DFT results

intermediate complex in the ligand exchange Al(C2H5)2F + Zn(C2H5)2 → Al(C2H5)3 + Zn(C2H5)F in the gas phase, off-path singlet with both the original and the newly formed bonds by ωB97X-D3(BJ) => zinc–fluorine distance for the bond that the reaction forms 2.13 Å, bond order (Mayer) of the Zn–F bond formed on going from reactants to products 0.26